Simulation summary

K3CeAc2O6 [C2/m, no. 12] by r2SCAN+U → Ce local moment 0.93 μ_B